Calculated properties

- Mg2MoWSe8 [P2]: GGA-PBEsol electronic DOS in a window of about ±0.4 eV centered on the Fermi energy 0.393 states/eV per atom, ΔH$_{mix}$ relative to MgMoSe$_4$ (P2/c) and MgWSe$_4$ (P2/c) 0.026 meV per atom
- Ga$_3$In$_3$P$_2$Sb$_2$As$_2$ [C2]: evGW0@r²SCAN calculated energy band gap 0.72 eV
- AlFe$_2$B$_2$ [P4/mbm], Pb dopant on an Al site, 1/6 substitution: LDA (remark: doubtful: it includes the strain energy of another functional's geometry) substitution energy 5.62 eV
- MoSSe, P dopant on a Se site in a sheet, 1/12 substitution: r²SCAN+D3(BJ)-ATM VBM depth below vacuum 5.78 eV
- Al$_6$VNb [P4/mmm], neutral Al vacancy defect (next to 8 Al, 2 Nb and 2 V), 32-atom simulation cell: HSE electronic DOS in a window of about ±0.4 eV centered on the Fermi energy 0.347 states/eV per atom
- NiZr$_4$Ge [I422], Sn dopant on a Ge site, 1/4 substitution: PET-OMat-S (machine-learned potential) substitution energy 1.18 eV
- Ti3Zn2O [P4132], Cu substituting for Zn, 1 in 8: r²SCAN+rVV10 substitution energy 0.35 eV
- NiCo$_4$Ru [Amm2], (010) surface plane, thickness t = 3.8 Å: HSE (remark: doubtful: it includes the strain energy of another functional's geometry) surface energy γ 1.78 J m-2